Calculated properties

Ti4Al2ON [P-3m1] was studied in r²SCAN with the coupling to phonons, where its γ (r2SCAN, with SOC correction if any) equals 16.60 mJ/(mol K²). Within r²SCAN with the coupling to phonons, Ti3GaN [Cmcm, #63] is found to have a γ (r2SCAN, with SOC correction if any) of 9.13 mJ/(mol K²). Within r²SCAN with the coupling to phonons, YPd5As [P4/mmm, #123] is found to have a γ (r2SCAN, with SOC correction if any) of 5.75 mJ/(mol K²). Within r²SCAN with the coupling to phonons, SrCaZn3 [Cmcm] is found to have a γ (r2SCAN, with SOC correction if any) of 13.27 mJ/(mol K²). Within r²SCAN with the coupling to phonons, Y3Cu2 [P4/mbm] (spin-orbit: if heavy) is found to have a γ (r2SCAN, with SOC correction if any) of 17.13 mJ/(mol K²). Within Eliashberg theory (on r²SCAN's linear response, with PBEsol's spin-orbit correction), In3Te2S2 [C2/m, #12] is found to have a γ (r2SCAN, with SOC correction if any) of 8.79 mJ/(mol K²), a r2SCAN superconducting critical temperature from the anisotropic Eliashberg equations with any spin–orbit coupling (SOC) correction applied of 6.4 K, an electron-phonon interaction constant λ of 1.05, an isotropic Eliashberg Tc of 6.0 K, a relative width of the superconducting gap distribution on the Fermi surface in r2SCAN, with any spin-orbit coupling correction of 56 % and an intrinsic London penetration depth from r²SCAN, with any correction for spin-orbit coupling of 88 nm. In4SbSe3 [I4/mmm, #139] was studied in Eliashberg theory (on r²SCAN's linear response, with PBEsol's spin-orbit correction), where its γ (r2SCAN, with SOC correction if any) equals 11.57 mJ/(mol K²), its r2SCAN superconducting critical temperature from the anisotropic Eliashberg equations with any spin–orbit coupling (SOC) correction applied equals 4.2 K, its electron-phonon interaction constant λ equals 0.79, its isotropic Eliashberg Tc equals 4.1 K, its relative width of the superconducting gap distribution on the Fermi surface in r2SCAN, with any spin-orbit coupling correction equals 34 % and its intrinsic London penetration depth from r²SCAN, with any correction for spin-orbit coupling equals 49 nm. CaRuB [P4/nmm, #129] was studied in r²SCAN with the coupling to phonons, where its γ (r2SCAN, with SOC correction if any) equals 5.70 mJ/(mol K²). Sr8AuN4 [R-3m] was studied in Eliashberg theory (on r²SCAN's linear response, with PBEsol's spin-orbit correction), where its γ (r2SCAN, with SOC correction if any) equals 8.42 mJ/(mol K²), its r2SCAN superconducting critical temperature from the anisotropic Eliashberg equations with any spin–orbit coupling (SOC) correction applied equals 0.0 K, its electron-phonon interaction constant λ equals 0.11, its isotropic Eliashberg Tc equals 0.0 K, its product λ⟨ω²⟩ of EPC constant and mean square phonon frequency in r2SCAN, with any SOC correction equals 68 meV² and its Allen-Dynes logarithmic average frequency ωln (r2SCAN, any SOC correction included) equals 14.2 meV. CaAuSn [Imm2, #44] was studied in Eliashberg theory (on r²SCAN's linear response, with PBEsol's spin-orbit correction), where its γ (r2SCAN, with SOC correction if any) equals 3.53 mJ/(mol K²), its r2SCAN superconducting critical temperature from the anisotropic Eliashberg equations with any spin–orbit coupling (SOC) correction applied equals 0.7 K, its electron-phonon interaction constant λ equals 0.414, its isotropic Eliashberg Tc (r2SCAN, SOC-corrected where applicable) equals 0.2 K, its intrinsic London penetration depth from r²SCAN, with any correction for spin-orbit coupling equals 69 nm and its r2SCAN superconducting coherence length in the clean limit, including any spin-orbit correction equals 2397 nm. Sc3Se2S2 [C2/m, #12] was studied in r²SCAN with the coupling to phonons, where its γ (r2SCAN, with SOC correction if any) equals 7.77 mJ/(mol K²). ScInSn [Cmcm, #63] was studied in Eliashberg theory (on r²SCAN's linear response, with PBEsol's spin-orbit correction), where its γ (r2SCAN, with SOC correction if any) equals 5.90 mJ/(mol K²), its r2SCAN superconducting critical temperature from the anisotropic Eliashberg equations with any spin–orbit coupling (SOC) correction applied equals 0.5 K, its electron-phonon interaction constant λ equals 0.44, its isotropic Eliashberg Tc equals 0.4 K, its intrinsic London penetration depth from r²SCAN, with any correction for spin-orbit coupling equals 51 nm and its r2SCAN superconducting coherence length in the clean limit, including any spin-orbit correction equals 1316 nm. Within Eliashberg theory (on r²SCAN's linear response, with PBEsol's spin-orbit correction), ThRh2Au [P4/mmm] is found to have a γ (r2SCAN, with SOC correction if any) of 7.03 mJ/(mol K²), a r2SCAN superconducting critical temperature from the anisotropic Eliashberg equations with any spin–orbit coupling (SOC) correction applied of 0.0 K, a r2SCAN electron-phonon coupling constant λ including any spin-orbit correction of 0.26, an isotropic Eliashberg Tc (r2SCAN, SOC-corrected where applicable) of 0.0 K, a λ × mean-squared phonon energy of 45.7 meV² and an Allen-Dynes logarithmic average frequency ωln (r2SCAN, any SOC correction included) of 11.9 meV. Within r²SCAN with the coupling to phonons, Pd2Zn [Pnma, #62] is found to have a γ (r2SCAN, with SOC correction if any) of 1.82 mJ/(mol K²). Pd5Ge [C2/m, #12] was studied in r²SCAN with the coupling to phonons, where its γ (r2SCAN, with SOC correction if any) equals 8.92 mJ/(mol K²). Within r²SCAN with the coupling to phonons, Tc2Si [Pnma] (spin-orbit: if heavy) is found to have a γ (r2SCAN, with SOC correction if any) of 9.46 mJ/(mol K²). Within r²SCAN with the coupling to phonons, CaF2-type NiSi2 is found to have a γ (r2SCAN, with SOC correction if any) of 2.44 mJ/(mol K²). Rb2Ag2Zn [Immm, #71] (spin-orbit: if heavy) was studied in r²SCAN with the coupling to phonons, where its γ (r2SCAN, with SOC correction if any) equals 7.71 mJ/(mol K²). Ti3CAs [Cmcm, #63] was studied in r²SCAN with the coupling to phonons, where its γ (r2SCAN, with SOC correction if any) equals 7.04 mJ/(mol K²). Zr4AlGe [I422, #97] was studied in r²SCAN with the coupling to phonons, where its γ (r2SCAN, with SOC correction if any) equals 15.09 mJ/(mol K²). Li3Sc5O8 [P-4m2] (spin-orbit: if heavy) was studied in r²SCAN with the coupling to phonons, where its γ (r2SCAN, with SOC correction if any) equals 8.30 mJ/(mol K²). Ca2PdCu2 [Immm, #71] was studied in r²SCAN with the coupling to phonons, where its γ (r2SCAN, with SOC correction if any) equals 6.11 mJ/(mol K²). YZrPt6 [P4/mmm, #123] was studied in Eliashberg theory (on r²SCAN's linear response, with PBEsol's spin-orbit correction), where its γ (r2SCAN, with SOC correction if any) equals 9.97 mJ/(mol K²), its r2SCAN superconducting critical temperature from the anisotropic Eliashberg equations with any spin–orbit coupling (SOC) correction applied equals 0.0 K, its electron-phonon interaction constant λ equals 0.18, its isotropic Eliashberg Tc equals 0.0 K, its product λ⟨ω²⟩ of EPC constant and mean square phonon frequency in r2SCAN, with any SOC correction equals 36 meV² and its Allen-Dynes logarithmic average frequency ωln (r2SCAN, any SOC correction included) equals 12.1 meV. AlB2-type YB2 was studied in r²SCAN with the coupling to phonons, where its γ (r2SCAN, with SOC correction if any) equals 2.84 mJ/(mol K²). Within Eliashberg theory (on r²SCAN's linear response, with PBEsol's spin-orbit correction), Sc4AsTe3 [Cmmm, #65] is found to have a γ (r2SCAN, with SOC correction if any) of 13.82 mJ/(mol K²), a r2SCAN superconducting critical temperature from the anisotropic Eliashberg equations with any spin–orbit coupling (SOC) correction applied of 0.0 K, a r2SCAN electron-phonon coupling constant λ including any spin-orbit correction of 0.31, an isotropic Eliashberg Tc (r2SCAN, SOC-corrected where applicable) of 0.0 K, a λ × mean-squared phonon energy of 107.2 meV² and an Allen-Dynes logarithmic average frequency ωln (r2SCAN, any SOC correction included) of 15.5 meV. BaAg4Ge2 [R-3m, #166] (spin-orbit: if heavy) was studied in r²SCAN with the coupling to phonons, where its γ (r2SCAN, with SOC correction if any) equals 11.85 mJ/(mol K²). Sc4TiN4 [I4/m, #87] was studied in r²SCAN with the coupling to phonons, where its γ (r2SCAN, with SOC correction if any) equals 7.28 mJ/(mol K²). Mo3Si4 [I4/mmm] was studied in r²SCAN with the coupling to phonons, where its γ (r2SCAN, with SOC correction if any) equals 4.36 mJ/(mol K²). Within Eliashberg theory (on r²SCAN's linear response, with PBEsol's spin-orbit correction), Sc3Sb2Se [Immm, #71] is found to have a γ (r2SCAN, with SOC correction if any) of 6.29 mJ/(mol K²), a r2SCAN superconducting critical temperature from the anisotropic Eliashberg equations with any spin–orbit coupling (SOC) correction applied of 0.0 K, an electron-phonon interaction constant λ of 0.24, an isotropic Eliashberg Tc of 0.0 K, a product λ⟨ω²⟩ of EPC constant and mean square phonon frequency in r2SCAN, with any SOC correction of 100 meV² and an Allen-Dynes logarithmic average frequency ωln (r2SCAN, any SOC correction included) of 18.2 meV. CaLaPt2 [Amm2, #38] was studied in Eliashberg theory (on r²SCAN's linear response, with PBEsol's spin-orbit correction), where its γ (r2SCAN, with SOC correction if any) equals 6.13 mJ/(mol K²), its r2SCAN superconducting critical temperature from the anisotropic Eliashberg equations with any spin–orbit coupling (SOC) correction applied equals 0.0 K, its r2SCAN electron-phonon coupling constant λ including any spin-orbit correction equals 0.30, its isotropic Eliashberg Tc (r2SCAN, SOC-corrected where applicable) equals 0.0 K, its λ × mean-squared phonon energy equals 38.7 meV² and its Allen-Dynes logarithmic average frequency ωln (r2SCAN, any SOC correction included) equals 9.5 meV. La4P2Br3 [P-3m1, #164] was studied in r²SCAN with the coupling to phonons, where its γ (r2SCAN, with SOC correction if any) equals 14.23 mJ/(mol K²). Within Eliashberg theory (on r²SCAN's linear response, with PBEsol's spin-orbit correction), yuanjiangite (AuSn) is found to have a γ (r2SCAN, with SOC correction if any) of 2.40 mJ/(mol K²), a r2SCAN superconducting critical temperature from the anisotropic Eliashberg equations with any spin–orbit coupling (SOC) correction applied of 0.9 K, an electron-phonon interaction constant λ of 0.55, an isotropic Eliashberg Tc of 0.8 K, an intrinsic London penetration depth from r²SCAN, with any correction for spin-orbit coupling of 34 nm and a r2SCAN superconducting coherence length in the clean limit, including any spin-orbit correction of 1335 nm. Experiment gives AuSn (P63/mmc) a superconducting temperature of 1.25 K (B8_1).